Q: What does r²SCAN+rVV10 give for Rh7TaSe36Cl24 in #1?
A: The shear modulus is 8 GPa and the Young's modulus is 21 GPa.

Q: What does DFT (r2SCAN) give for RbPbAsO4 in #11?
A: The shear modulus is 8 GPa and the Young's modulus is 20 GPa.

Q: What does DFT (r2SCAN) give for Hf2Co3Ni4 in C2/m?
A: The shear modulus is 82 GPa and the Young's modulus is 216 GPa.

Q: What does DFT (r2SCAN) give for Sr2AlGe3 in #62?
A: The shear modulus is 32 GPa and the Young's modulus is 79 GPa.

Task: estimate the DFT (r2SCAN) result for Pt3Sn2Sb4 in #61.
Answer: shear modulus 29 GPa and Young's modulus 81 GPa

Q: What does r²SCAN+rVV10 give for K7Al2Sb5 in P21/m?
A: The shear modulus is 14 GPa and the Young's modulus is 35 GPa.

Task: estimate the DFT (r2SCAN) result for Ti2NbSi in #86.
Answer: shear modulus 67 GPa and Young's modulus 173 GPa

Q: What does DFT (r2SCAN) give for Ca5Al2Si2N8 in #60?
A: The shear modulus is 82 GPa and the Young's modulus is 206 GPa.

Task: estimate the DFT (LDA) result for Ni6InSi in #123.
Answer: shear modulus 78 GPa and Young's modulus 209 GPa

Task: estimate the DFT (r2SCAN) result for La6Fe9Al4As in #140.
Answer: shear modulus 28 GPa and Young's modulus 74 GPa

Q: What does DFT (r2SCAN) give for LaPd6As4 in #187?
A: The shear modulus is 28 GPa and the Young's modulus is 79 GPa.

Task: estimate the r²SCAN+rVV10 result for Cs4SiTe4 in #218.
Answer: shear modulus 5 GPa and Young's modulus 13 GPa

Task: estimate the DFT (r2SCAN) result for HfTi15N16 in Im-3m.
Answer: shear modulus 199 GPa and Young's modulus 487 GPa

Q: What does DFT (r2SCAN) give for HfVF6 in #225?
A: The shear modulus is 36 GPa and the Young's modulus is 94 GPa.

Task: estimate the r²SCAN+D4 result for 2H-WSe2.
Answer: shear modulus 36 GPa and Young's modulus 86 GPa
As measured, WSe2 (P63/mmc) has a Young's modulus of 258.6 GPa (monolayer).

Task: estimate the r²SCAN+rVV10 result for Y4BCl5 in #12.
Answer: shear modulus 24 GPa and Young's modulus 59 GPa

Q: What does DFT (r2SCAN) give for UHf4N5 in #166?
A: The shear modulus is 159 GPa and the Young's modulus is 395 GPa.

Q: What does r²SCAN+rVV10 give for InGaAsP in #25?
A: The shear modulus is 39 GPa and the Young's modulus is 100 GPa.

Q: What does DFT (r2SCAN) give for MnCo5 in #65?
A: The shear modulus is 59 GPa and the Young's modulus is 159 GPa.

Task: estimate the r²SCAN+rVV10 result for MgAg2Zn in #225.
Answer: shear modulus 30 GPa and Young's modulus 81 GPa

Task: estimate the r²SCAN+rVV10 result for WBSe in #166.
Answer: shear modulus 50 GPa and Young's modulus 126 GPa

Q: What does r²SCAN+U give for Zn2VO4 in Imma?
A: The shear modulus is 63 GPa and the Young's modulus is 168 GPa.

Task: estimate the r²SCAN+rVV10 result for CuGe3S8F48 in #12.
Answer: shear modulus 7 GPa and Young's modulus 18 GPa

Task: estimate the r²SCAN+rVV10 result for Ca2ZnF6 in #162.
Answer: shear modulus 34 GPa and Young's modulus 90 GPa